Σ73 (981)[-111] symmetric tilt grain boundary in bcc W by r2SCAN meta-GGA (remark: this method missed its lab check) -> grain boundary energy 1.942 J/m², excess volume per area 0.15 Å
amorphous Al<sub>2</sub>O<sub>3</sub> film surface with an areal OH density of 7.2/nm², reaction [CH3S]* + Mo(CO)6 → [CH3S]Mo(CO)5* + CO at a full inhibitor layer of methanethiol (bound by MeSH + OH* → CH3S* + H2O; 4.5 per nm²), lateral cell area: 1.11 nm² by r2SCAN+rVV10 (remark: not checked against measurements; one patch of a glass that a learned potential made; the slab has a lower form) -> transition-state energy (relative to the separated reactants) 0.61 eV, activation barrier (from the adsorbed state) 1.29 eV, reaction energy (from the separated reactants to the adsorbed products) 0.29 eV, reaction energy (from the separated reactants to the separated products) 0.29 eV
single W adatom on α-cristobalite SiO2(101) with 4.9 F per nm², without surface reaction by DFT (PBEsol) (remark: the same calculation in r2SCAN+rVV10 missed its lab check; rests on an intact structure that is metastable against reacting with the surface) -> binding energy against the free atom (positive if bound) 0.08 eV
perovskite cell of 8 SrTiO<sub>3</sub> units with 1 of its titanium atoms replaced by hafnium, stress-free, space group R3, pseudocubic axes a ≤ b ≤ c by r2SCAN+rVV10 (remark: not checked against measurements) -> lattice constant a 3.925 Å, lattice constant b 3.925 Å, lattice constant c 3.925 Å, volume per formula unit 60.46 Å³, mean bond angle at the anions that join octahedra 168.5 degrees, largest deviation of a cell angle from 90° 0.1 degrees